Computed values

Hf$_2$CN (P4/mmm, No. 123)
functional: Ziman's formula (on r2SCAN's electron-phonon coupling, with PBEsol's spin-orbit correction)
rise of the phonon-limited resistivity with temperature at 300 K in r2SCAN, with any correction for spin-orbit coupling: 0.450 % per K

K$_7$Sr$_2$Te$_3$ (P$\bar{3}$m1, No. 164), spin-orbit: if heavy
functional: Ziman's formula (on r2SCAN's electron-phonon coupling, with PBEsol's spin-orbit correction)
rise of the phonon-limited resistivity with temperature at 300 K in r2SCAN, with any correction for spin-orbit coupling: 0.337 % per K